Computed values

formula, symmetry, method, film extinction coefficient at 365 nm, 365 nm refractive index (RI) of the film
YNb3O6, "P6322, #182", "r2SCAN with the gap of HSE06, with independent particles", 0.98, 3.33
Y3Re7In2, "R-3m, #166", "r2SCAN, with independent particles", 2.75, 2.37
W12Si23Bi4As, "P4/nmm, #129", "r2SCAN, with independent particles", 2.37, 3.73
HfSbTe, "Immm, #71", "r2SCAN, with independent particles", 2.61, 3.49